Simulation summary

PET-OMat, anharmonic (SCPH), on a structure that the potential relaxed and DFT didn't run on CsCd2 (P4/nmm), temperature: 100 finished: static ω_min in the supercell (SCPH, ML potential, T = 100 K) = 13 1/cm, static-limit frequency of the lowest-lying mode that doubles the unit cell, from SCPH at 100 K with a machine-learned force field = 13 1/cm, static frequency of the lowest Γ-point optical phonon at 100 K from SCPH with a machine-learned potential = 25 1/cm, anharmonicity measure σ including zero-point motion at 100 K from SCPH with a machine-learned potential = 0.31, equilibrium volume at 100 K (SCPH, MLIP) = 43.07 Å³/atom, vibrational free energy F_vib at T = 100 K (SCPH, ML potential) = -9.7 meV/atom